TlZnScSe3 [No. 160], gap: HSE06, wavelength: 589, thickness: 500 / DFT-r2SCAN / calculated Kane energy of the transition across the least direct gap: 0.06 eV
Ca4AlSi3 [No. 44], (001) surface / DFT-r2SCAN / surface energy: 0.51 J/m2
Sr2BeMnO5 [No. 74] / DFT-HSE06 / calculated band gap: 1.65 eV
NaCl-type PaN / DFT-r2SCAN / net moment: 0.00 μB/atom
MnZn2P2 [No. 164] / DFT-r2SCAN / density: 4.88 g/cm³ / energy above competing phases: 62 meV/atom / cohesive energy: 2.90 eV/atom
K2Sn(AsO4)2 [No. 147] / DFT-r2SCAN / volume: 16.4 Å³/atom
Ca15Ru(O2)16 [No. 139] / DFT-r2SCAN (remark: the magnetic order is undecided) / largest atomic moment: 2.93 μB / magnetisation: 0.08 T / lead of parallel spins over the best other order: -1 meV per magnetic atom
GeSiTe [No. 63] / DFT-HSE06 / calculated least direct gap: 0.17 eV / calculated band gap with spin-orbit coupling: 0.16 eV